First-principles data

According to r2SCAN on r2SCAN+rVV10 geometries, an unsupported (011) nanosheet comprising 8 cationic layers of m-ZrO₂ (P21/c) (both in-plane lattice parameters strained by +3%, bare faces) (remark: not checked against measurements) has a surface formation energy (mean of both faces, relative to the equally strained crystal) of 1.5 J m⁻², an energy difference ΔE relative to the undeformed monoclinic (P21/c) bulk crystal of 503.3 meV per cation, an energy of the equally strained parent crystal relative to the unstrained bulk monoclinic (P21/c) phase of 43.4 meV per cation and a magnitude of the vacuum-level step across the film of 0.00 eV. According to PBEsol + Landauer transport, the Mo2N (fcc metal with ordered N in half of its octahedral holes)(001) / bcc W(110) junction (stacking from bottom to top, 3:8 coincidence cell, strain ≤ 2.7%, close-packed rows rotated by 8° from one crystal to the next) (remark: the same calculation in r2SCAN missed its lab check on sharp joins of pure metals; an idealized interface; may not be converged) has a specific resistance (resistance × area) of 2.28 fΩ m², a mean probability of reflection for electrons arriving from the underlying Mo₂N of 64.6 %, a mean electron reflectivity seen from the upper W of 68.2 % and a Landauer conductance per unit area of 0.2907 ×10¹⁵ S/m². At the DFT-r2SCAN level, slip by 1/6[11-2] on (111) in Au in Fm-3m (under 3% compressive strain along the plane's normal, counting the work against that constant stress) (remark: not checked against measurements) shows a γus (normal relaxation only) of 138 mJ/m², a u_max/u_slip on the γ-line, with relaxation only perpendicular to the slip plane of 0.55, a peak restoring shear stress from the GSFE curve, normal-only relaxation of 2.41 GPa and a γ-surface energy at the full slip vector, atoms relaxed only perpendicular to the slip plane of 62.9 mJ/m². According to LDA on r2SCAN+rVV10 geometries, a free-standing (001) film of 10 cation layers cut from rutile (P42/mnm) TiO2 (2×2 cell, with 8 H2O taken up on each face per 84 Å² cell) (remark: not checked against measurements; sensitive to the arrangement of H) has a magnitude of the vacuum-level step across the film of 0.01 eV. At the r2SCAN+rVV10 level, one CO molecule in Si₄₂C₁₀O₆₄ model of amorphous silicon oxycarbide containing 9 at.% carbon and no hydrogen (at one cell's bottleneck, in a ring of 12 Si, 1 C and 11 O atoms, centred 2.84 Å from the nearest atom of the undisturbed glass, closest contact C to O 2.85 Å, at the transition state) (remark: the glass is a bond-switching model; for the intact gas, which may also react with the glass) shows a highest harmonic vibrational wavenumber of the guest in the rigid glass of 2170 cm⁻¹, a 2nd highest harmonic eigenfrequency of the guest with the glass immobilised of 180 cm⁻¹, a 3rd highest harmonic frequency of the guest (host atoms fixed) of 130 cm⁻¹, an ω_harm of the guest (4th highest mode, fixed host) of 120 cm⁻¹ and an ω_harm of the guest (5th highest mode, fixed host) of 80 cm⁻¹. According to r2SCAN+rVV10, (cyclopentadienyl)tris(dimethylamido)hafnium adsorbed on a full inhibitor layer of methanesulfonic acid (bound by MeSO3H → CH3SO3* + ½ H2; 5.7 per nm²), less one molecule per cell, on clean Ru(0001) surface (1.57 nm² supercell) (remark: not checked against measurements) has an E_ads of the molecule (negative = bound) of -0.72 eV. According to r2SCAN molecular dynamics, one impact of a neutral 25 eV H atom on adsorbate-free monoclinic HfO₂(1̄11) (incident along the normal, aimed at a point 0.1 Å from the highest Hf atom, on a line that passes 1.69 Å from O at the top and 0.10 Å from Hf 0.9 Å below the top, slab at 0 K, depths below the host's highest atom, negative above it) (remark: one trajectory, not a mean) has an instantaneous slab kinetic energy (t = 0.1 fs) of 0.00 eV, an instantaneous slab kinetic energy (t = 1 fs) of 0.00 eV, an instantaneous slab kinetic energy (t = 1.9 fs) of 0.00 eV, an instantaneous slab kinetic energy (t = 2.9 fs) of 0.00 eV, an instantaneous slab kinetic energy (t = 3.8 fs) of 0.00 eV and an instantaneous slab kinetic energy (t = 4.7 fs) of 0.11 eV. According to ωB97X-D3(BJ), gaseous Ru(dmae)⁺ (triplet, cation of: (2-dimethylaminoethoxo)ruthenium) has a r(Ru-O) of 1.833 angstrom, a r(Ru-N) of 2.047 angstrom and a N-Ru-O bond angle of 86 degrees. According to r2SCAN-D4/SMD//B3LYP-D4, the cleavage of the Ge–Ge bond in GeH(GeH₃)(OH)-GeH₃ (Ge cluster model) by HF in aqueous solution (1 M etchant, +3 explicit H2O, direct reaction, no adduct formed) (remark: this method missed its lab check; the change with temperature is unreliable; ωB97M-V's barriers for Ge and SiGe are far above those from measured etch rates) has a per-bond log10 TST rate (rate in s⁻¹) for 1 M etchant at T = 80 °C of -7.4. According to rev-vdW-DF2//r2SCAN+rVV10, the reaction O-H* + InCp → O-In* + CpH (InCp = (cyclopentadienyl)indium) on amorphous SiO2 with 4.1 OH per nm² (1.45 nm² cell) (remark: r2SCAN+rVV10 missed its lab check on barriers; one patch of a glass that a learned potential made; the slab has a lower form) has an apparent activation energy relative to the separated reactants of 0.03 eV. According to ωB97M(2) with measured sublimation enthalpies, the Rh deposition reaction RhH(CO)₄ (g) + 9/2 O₃ (g) → Rh (s) + 4 CO₂ (g) + 9/2 O₂ (g) + 1/2 H₂O (g) (remark: the same calculation in ωB97M-V missed its lab check) has an enthalpy of reaction at 298 K of -19.83 eV. According to RPBE//r2SCAN+rVV10, the reaction Ga (adatom) + In (top layer) → Ga (top layer) + In (adatom) (an adatom's exchange into the top layer) on adsorbate-free InN(112̄0) (1.40 nm² surface cell) (remark: not checked against measurements) has an Ea from an intermediate of 1.11 eV, a reverse reaction barrier of 2.22 eV and an energetic span of the reaction path (largest rise from any state to a later one) of 1.11 eV. According to HSE06 on r2SCAN geometries, an O atom (bonded to 1 In and 2 Zn; 2.75 Å from the defect) at interstitial H (charge -1; as H on metal; nearest metals Zn at 1.6 Å, Zn at 2.0 Å, In at 2.7 Å, Ga at 2.8 Å and Zn at 3.1 Å) in InGaZnO₄ quenched into the amorphous state at 270 K ps⁻¹ (remark: such values missed their lab check; a learned potential made the glass; usually not the lowest form at this charge; includes a lasting rearrangement of the glass) has a C_Q(¹⁷O) of 3.49 MHz. According to DFT-HSE06, Oᵢ in β-Si₃N₄ in P6₃/m (charge -1, spin 1/2, about Cs symmetry, nucleus: N with 3 Si at 1.72 to 1.79 Å, 2.18 Å from the atom with the most spin) (remark: this charge is never the stable one) has an isotropic hyperfine parameter A_iso of ¹⁴N of 10.8 MHz, a nitrogen-14 anisotropic hyperfine parameter (A∥ − a)/2 of 10.8 MHz, a ¹⁴N nuclear quadrupole coupling constant of -1.40 MHz, an EFG asymmetry parameter η of 0.35, an atomic spin population (Voronoi partitioning) of 0.181 electrons and an integrated s spin density inside the atomic PAW sphere of 0.006 electrons. At the RPBE level, the (710) symmetric tilt boundary with a Σ25 misorientation about [001] in BCC iron (remark: the same calculation in r2SCAN missed its lab check) shows an EGB of 1.146 J m⁻². According to optB88-vdW//rev-vdW-DF2, CH₃C(C)CH₂(a) → CH₃C(C)CH(a) + H(a) on the Ir(111) facet (remark: not checked against measurements) has a surface reaction energy ΔE, each adsorbate in its own cell of 0.15 eV.